First-principles data

| formula | symmetry | system | method | lowest optical phonon at the zone centre (negative if imaginary) [cm⁻¹] |
|---|---|---|---|---|
| Pb2MgSnTe4 | R3m | -1% biaxial strain in the (11-20) plane | DFT (r2SCAN) | 31.97 |